Within rev-vdW-DF2, the reaction RuO(dmpd)* → RuO* + dmpd* on Ru(10-11) (dmpd: 2,4-dimethylpentadienyl) (remark: this method missed its lab check) is found to have a transition-state energy relative to the adsorbed reactant of 0.48 eV.
Within rev-vdW-DF2//r2SCAN+rVV10, SiH₃(NiPr₂) adsorbed on the fluorinated m-ZrO₂(-111) surface with a surface F density of 18.0 nm⁻² (non-dissociative adsorption, θ = 0.75 nm⁻²) (remark: not checked against measurements; the surface is metastable, as it has a lower form; a bond of the surface opens) is found to have an electronic adsorption energy ΔE_ads, exothermic negative of -0.77 eV.
A gain peak (mostly the symmetric Si-H stretch of SiH2 bonded to two Ge) in the infrared difference spectrum (after less before, reacting groups only, field normal to the surface, 20 cm-1 line width) of the step SiH2(g) → SiH2* (at the two atoms of one dimer (bare Ge and bare Ge)) on clean Si(001)-2×1 (2.4 nm² cell) was studied in r2SCAN+rVV10 (remark: the product may have lower forms), where its ω_harm equals 2206 cm⁻¹.
Within r2SCAN+rVV10, the reaction SiH2Cl2(g) → SiHCl2* + H* (dissociative adsorption; SiHCl2 goes to the C atom and H to the Si atom) at an atom of a step's edge and a top atom bonded to it (bare Si and bare C) on otherwise hydrogen-terminated 4H-SiC(000-1) surface with steps one bilayer high (lateral cell area of 2.62 nm²) is found to have a length of the newly formed Si-C bond in the product of 1.84 Å and a length of the newly formed H-Si bond in the product of 1.49 Å.
gaseous W(vinyl)F5 (name: pentafluoro(vinyl)tungsten) was studied in binary-encounter-Bethe (BEB) theory on Hartree-Fock orbitals with an ωB97M-V threshold (remark: not checked against measurements; Hartree-Fock's electronic state may differ from DFT's), where its kiz (Maxwellian, Te = 2 eV) equals 8.2e-17 m³/s, its kiz (Maxwellian, Te = 3 eV) equals 8.4e-16 m³/s, its kiz (Maxwellian, Te = 5 eV) equals 7.3e-15 m³/s and its kiz (Maxwellian, Te = 10 eV) equals 5.2e-14 m³/s.
Within harmonic transition-state theory on r2SCAN+rVV10//rev-vdW-DF2, the Al(C₂H₅)₃Cl* + Rh(PF₃)₂* → Al(C₂H₅)₂Cl* + Rh(C₂H₅)(PF₃)₂* step on the (110) surface of RhAl with mixed Al/Rh termination (remark: the same calculation in rev-vdW-DF2 missed its lab check on barriers; only an estimate, as no saddle converged; further bonds break past the saddle) is found to have a log10(kf/s⁻¹) at 200 °C, per site at unit coverages of 0.8, a log10(kf/s⁻¹) at 300 °C, per site at unit coverages of 2.8, a log10(kf/s⁻¹) at 400 °C, per site at unit coverages of 4.2 and a log10 of the reverse rate coefficient in s⁻¹ per surface site at 300 °C, for unit coverages of the reacting species of -0.6.
an antiparallel bilayer of HfSe2 on GaSe sliding from AbbA BaC to AbbA CbA stacking (stacking written from the bottom layer up, anion sites capitalized, lattice mismatch fully accommodated by strain) was studied in optB86b-vdW (remark: not checked against measurements), where its cell parameter a equals 3.751 Å, its change in the electrostatic potential offset (upper vacuum plateau minus lower) equals -39.0 mV and its switchable P_2D (half the absolute change in vertical dipole per area) equals 0.173 pC/m.
Within DFT-HSE06, Ir replacing B in h-boron nitride (P6₃/mmc) is found to have an E_ZPL (hole capture, initial charge -1) of 3.80 eV, a Franck–Condon relaxation energy on hole trapping by the -1 charge state of 0.68 eV, a mean phonon energy Eph for capture of a hole by the -1 charge state of 97 meV, a lower bound on the Huang–Rhys factor S for hole capture in charge state -1 of 7.1, a classical activation barrier to radiationless hole capture at a centre of charge -1 of 3.55 eV and a luminescence band maximum for radiative capture of a hole by the defect with charge -1 of 3.11 eV.